First-principles data

Task: estimate the GGA-PBEsol result for Zr3VRu4 (space group Im-3m).
Answer: V/N 16.0 Å^3/atom

Q: What does mBEEF give for GaAlO2 (space group R-3m)?
A: The V/N is 10.4 Å^3/atom.

Q: What does EAM (force field) give for Ta2AgAl5 (space group P4/mmm)?
A: The V/N is 16.9 Å^3/atom.

Q: What does revPBE0 give for K2PdS2 (space group Cmc21)?
A: The V/N is 25.9 Å^3/atom.

Task: estimate the BEEF-vdW result for NbGa (space group Cmcm).
Answer: V/N 16.8 Å^3/atom

Task: estimate the HSE03 result for MgCu4P2 (space group P42/mnm) (-0.8% biaxial strain in the (001) plane).
Answer: V/N 13.8 Å^3/atom

Q: What does HSE06 hybrid DFT give for ScPdCuGe2 (space group I-4m2) (-3.6% biaxial strain in the (001) plane)?
A: The V/N is 15.9 Å^3/atom.

Q: What does rVV10 give for Nb2SiGeSe2 (space group P-4m2)?
A: The V/N is 19.5 Å^3/atom.

Q: What does r²SCAN+D3(BJ)-ATM+SOC give for Be5SSe4 (space group R3m)?
A: The V/N is 16.4 Å^3/atom.

Q: What does GGA-PBEsol give for SrLiAuGeS2Se2 (space group P1)?
A: The V/N is 23.0 Å^3/atom.

Q: What does PET-MAD-S 1.6 (machine-learned potential) give for B3PAsSb (space group Imm2) (at 9 GPa)?
A: The V/N is 13.5 Å^3/atom.

Q: What does GGA-PBEsol give for MoMnIrGe (space group Imm2) (remark: doubtful)?
A: The V/N is 13.6 Å^3/atom.

Task: estimate the vdW-DF2 result for BaY2Ag3 (space group P4/mmm).
Answer: V/N 28.4 Å^3/atom

Task: estimate the EAM (force field) result for Zr2AgCu (space group P4mm).
Answer: V/N 18.6 Å^3/atom

Task: estimate the r²SCAN+D3(BJ) result for InSbS3 (space group C2/m).
Answer: V/N 24.3 Å^3/atom

Task: estimate the r²SCAN+rVV10 result for Pb2SeTe (space group P4/nmm).
Answer: V/N 31.7 Å^3/atom